First-principles data

Q: What does SCAN+rVV10 give for Nb3Se2 in I4/mmm?
A: The mean density of states in a window of roughly ±0.2 eV centred on EF is 0.375 states/eV per atom.

Task: estimate the OFR2 result for MoPdZn2 in P4/mmm.
Answer: mean density of states in a window of roughly ±0.2 eV centred on EF 0.494 states/eV per atom and mean magnitude of the group velocity on the Fermi surface 5.567 10⁵ m/s

Q: What does r²SCAN give for V2Mn in I4/mmm ((110)-plane biaxial strain: -1%)?
A: The mean density of states in a window of roughly ±0.2 eV centred on EF is 0.463 states/eV per atom, the mean magnitude of the group velocity on the Fermi surface is 5.214 10⁵ m/s, the strain energy is 2.805 meV atom⁻¹ and the average of the two in-plane principal stresses (tension taken as positive) is -3.863 GPa.

Task: estimate the HSE result for AgAl7 in C2/m (lattice fixed to that of CuAl7).
Answer: mean density of states in a window of roughly ±0.2 eV centred on EF 0.297 states/eV per atom

Q: What does r²SCAN+D3(BJ)-ATM give for RhPdZnAl in P4mm?
A: The mean density of states in a window of roughly ±0.2 eV centred on EF is 0.285 states/eV per atom, the mean magnitude of the group velocity on the Fermi surface is 6.332 10⁵ m/s, the Drude plasma energy ħω_p averaged over directions is 5.525 eV, the in-plane Drude plasma frequency is 5.897 eV, the directionally averaged resistivity–mean free path product is 13.81 10⁻¹⁶ Ω m² and the resistivity–mean free path product in the basal plane is 11.85 10⁻¹⁶ Ω m².

Q: What does GGA-PBEsol give for La2BiO2 in I4/mmm?
A: The mean density of states in a window of roughly ±0.2 eV centred on EF is 0.157 states/eV per atom.

Task: estimate the HSE result for TaMoPt6 in P-6m2.
Answer: mean density of states in a window of roughly ±0.2 eV centred on EF 0.397 states/eV per atom

Q: What does DFT-LDA give for CsCl-type MnZn?
A: The mean density of states in a window of roughly ±0.2 eV centred on EF is 0.629 states/eV per atom, the mean magnitude of the group velocity on the Fermi surface is 2.691 10⁵ m/s, the spin polarization near the Fermi level is -64.97 % and the maximum spin magnetic moment on a single atom is 2.654 Bohr magnetons.
As measured, Mn0.50Zn0.50 (alloy, β1, CsCl type, Pm-3m) has an ordered moment of 3.4 μB (for Mn, canted, total Mn moment, neutron diffraction).

Q: What does HSE give for YPd2Zn in Fm-3m?
A: The mean density of states in a window of roughly ±0.2 eV centred on EF is 0.469 states/eV per atom and the mean magnitude of the group velocity on the Fermi surface is 7.908 10⁵ m/s.

Task: estimate the r²SCAN result for Y2PtN2 in I4/mmm.
Answer: mean density of states in a window of roughly ±0.2 eV centred on EF 0.061 states/eV per atom

Task: estimate the GGA-PBEsol result for BaAg3Ga in I4mm.
Answer: mean density of states in a window of roughly ±0.2 eV centred on EF 0.515 states/eV per atom

Q: What does rev-vdW-DF2 give for Ni5Pb in Cmmm (on the lattice of Ni5Ge)?
A: The mean density of states in a window of roughly ±0.2 eV centred on EF is 1.213 states/eV per atom.

Task: estimate the HSE result for CaIn3Zn in I4mm.
Answer: mean density of states in a window of roughly ±0.2 eV centred on EF 0.199 states/eV per atom

Q: What does r²SCAN give for TaNbAsP in Pmm2 (-3% biaxial strain in the (001) plane)?
A: The mean density of states in a window of roughly ±0.2 eV centred on EF is 0.129 states/eV per atom, the strain energy is 35.78 meV atom⁻¹ and the average of the two in-plane principal stresses (tension taken as positive) is -11.54 GPa.

Task: estimate the HSE result for YNiHgGe2 in I-4m2 ((001)-plane biaxial strain: +1.5%).
Answer: mean density of states in a window of roughly ±0.2 eV centred on EF 0.193 states/eV per atom, strain energy 4.113 meV atom⁻¹ and average of the two in-plane principal stresses (tension taken as positive) 2.188 GPa

Task: estimate the PBEsol+SOC result for Ca2VO4 in I4/mmm.
Answer: mean density of states in a window of roughly ±0.2 eV centred on EF 0.301 states/eV per atom, maximum spin magnetic moment on a single atom 0.697 Bohr magnetons and maximum absolute site-resolved orbital moment m_orb 0.022 Bohr magnetons

Q: What does DFT-LDA give for FeCr2S4 in C2/m (pressurized to 12 GPa)?
A: The mean density of states in a window of roughly ±0.2 eV centred on EF is 0.534 states/eV per atom.

Task: estimate the optB88-vdW result for W2RhNi in Pmm2.
Answer: mean density of states in a window of roughly ±0.2 eV centred on EF 0.697 states/eV per atom and mean magnitude of the group velocity on the Fermi surface 4.265 10⁵ m/s

Task: estimate the DFT-LDA result for TiIrRhPt in Pmmm (+3% strain along the [100] axis, no transverse cell relaxation).
Answer: mean density of states in a window of roughly ±0.2 eV centred on EF 0.562 states/eV per atom and mean magnitude of the group velocity on the Fermi surface 4.849 10⁵ m/s

Task: estimate the SCAN+rVV10 result for NbNiCuIn in F-43m (lattice fixed to that of HfNiCuIn).
Answer: mean density of states in a window of roughly ±0.2 eV centred on EF 0.507 states/eV per atom, mean magnitude of the group velocity on the Fermi surface 4.023 10⁵ m/s and maximum spin magnetic moment on a single atom 0.000 Bohr magnetons

Q: What does WC+SOC give for TiPd2 in I4/mmm (uniaxially strained by +2% along [100])?
A: The mean density of states in a window of roughly ±0.2 eV centred on EF is 0.635 states/eV per atom and the mean magnitude of the group velocity on the Fermi surface is 3.348 10⁵ m/s.

Q: What does r²SCAN give for AgAlF6 in R-3 (remark: doubtful: a missing or small moment may come from starting with too little spin, or none)?
A: The mean density of states in a window of roughly ±0.2 eV centred on EF is 1.314 states/eV per atom.

Q: What does rVV10 give for SnTe2 in I4/mmm?
A: The mean density of states in a window of roughly ±0.2 eV centred on EF is 0.622 states/eV per atom.

Q: What does r²SCAN give for LaRuIrB2 in I-4m2?
A: The mean density of states in a window of roughly ±0.2 eV centred on EF is 0.245 states/eV per atom, the Drude plasma energy ħω_p averaged over directions is 2.942 eV, the in-plane Drude plasma frequency is 3.040 eV, the c-axis unscreened plasma energy is 2.737 eV, the directionally averaged resistivity–mean free path product is 30.30 10⁻¹⁶ Ω m² and the resistivity–mean free path product in the basal plane is 28.79 10⁻¹⁶ Ω m².

Q: What does HSE give for TaAg2In in F-43m?
A: The mean density of states in a window of roughly ±0.2 eV centred on EF is 0.512 states/eV per atom and the mean magnitude of the group velocity on the Fermi surface is 4.331 10⁵ m/s.

Task: estimate the WC result for LiRbKAs in F-43m.
Answer: mean density of states in a window of roughly ±0.2 eV centred on EF 0.809 states/eV per atom and mean magnitude of the group velocity on the Fermi surface 0.792 10⁵ m/s

Q: What does HSE03 give for TiPtZn in Cmcm (lattice fixed to that of HfPtZn)?
A: The mean density of states in a window of roughly ±0.2 eV centred on EF is 0.426 states/eV per atom.

Q: What does DFT-LDA give for V2Al in Cmcm?
A: The mean density of states in a window of roughly ±0.2 eV centred on EF is 0.879 states/eV per atom.

Task: estimate the DFT-LDA result for Pd4SiGe3 in Pmm2 (remark: doubtful).
Answer: mean density of states in a window of roughly ±0.2 eV centred on EF 0.720 states/eV per atom

Q: What does MN15-L give for La2Rh3Zn in R-3m?
A: The mean density of states in a window of roughly ±0.2 eV centred on EF is 0.429 states/eV per atom.

Q: What does PBEsol+SOC give for ErFe2Si2 in I4/mmm (remark: doubtful)?
A: The mean density of states in a window of roughly ±0.2 eV centred on EF is 2.009 states/eV per atom.

Q: What does GGA-PBEsol give for In2NAs in P3m1?
A: The mean density of states in a window of roughly ±0.2 eV centred on EF is 0.197 states/eV per atom, the mean magnitude of the group velocity on the Fermi surface is 3.561 10⁵ m/s, the Drude plasma energy ħω_p averaged over directions is 2.291 eV, the in-plane Drude plasma frequency is 2.509 eV, the directionally averaged resistivity–mean free path product is 46.31 10⁻¹⁶ Ω m² and the resistivity–mean free path product in the basal plane is 38.43 10⁻¹⁶ Ω m².